Simulation summary

| compound | symmetry | case | method | remark | direction-independent on-site spring constant k of rhodium [eV/Å²] |
|---|---|---|---|---|---|
| silicon | - | substitutional Rh atom, charge state +1 | GGA-PBEsol | from a small supercell, whose images affect the defect strongly | 14.3 |
| 3C-silicon carbide | F-43m, #216 | substitutional Rh on the Si site, charge state +1 | GGA-PBEsol | from a small supercell, whose images affect the defect strongly | 19.4 |